{"compound": "single Au adatom on a free monolayer of MoS2, with one top S in 16 missing", "system": "unreacted with the surface", "method": "PBEsol", "remark": "the same calculation in r2SCAN+rVV10 missed its lab check", "adsorption energy relative to the isolated gas-phase atom (positive = exothermic) [eV]": 3.22}
{"compound": "one gold atom adsorbed on the bare (0001) face of β-phase Si₃N₄", "system": "unreacted with the surface", "method": "r2SCAN+rVV10", "remark": "this method missed its lab check; the surface is metastable, as it has a lower form", "adsorption energy relative to the isolated gas-phase atom (positive = exothermic) [eV]": 2.78}
{"compound": "one Fe adatom on Si(111):H (one H on each surface Si)", "system": "including any reaction with the surface", "method": "HSE06+D3(BJ)//r2SCAN+rVV10", "remark": "the same calculation in r2SCAN+rVV10 missed its lab check; it reacts with the surface, and a lower structure may well be missing", "adsorption energy relative to the isolated gas-phase atom (positive = exothermic) [eV]": 1.41}
{"compound": "single Cu adatom on α-cristobalite SiO2(101) with 4.9 Si-H per nm²", "system": "unreacted with the surface", "method": "r2SCAN+rVV10", "remark": "this method missed its lab check", "adsorption energy relative to the isolated gas-phase atom (positive = exothermic) [eV]": 0.35}